First-principles data

Compound, Symmetry, System, Theory, Result
Hf4ZrS10, C2/m, under +3% shear between [010] and [001], r2SCAN+D3(BJ), directionally averaged hole effective mass (harmonic mean) 0.790 mₑ; elastic strain energy 3.448 meV per atom; shear stress 1.653 GPa
FeCu2Co2Pt4, Cm, -, GGA-PBEsol, enthalpy of formation -0.1 eV atom⁻¹
Mg2ZnHgTe4, Amm2, -, PET-MAD-S 1.6 (machine-learned potential), mean atomic volume 33 Å^3/atom
TiIrRhCd, F-43m, -, HSE, DOS near E_F (about ±0.2 eV) 0.110 states/eV per atom
Ti3CoPd2Ge3, Amm2, "(001) biaxial strain, ε = +1%", GGA-PBEsol, mean atomic volume 15 Å^3/atom
Pt6Ag2Zn, Fmmm, "(001) biaxial strain, ε = +2.4%", r²SCAN, longest Ag–X distance (X = first-shell neighbor) 2.842 angstrom; out-of-plane strain ε_⊥ for the (001) orientation -3.306 %
Tl2Ni3Se4, Fmmm, -, rMGGAC, calculated min. direct gap 0.415 eV
NaSnBr3, P1, -, rev-vdW-DF2, calculated band gap E_g 2.1 eV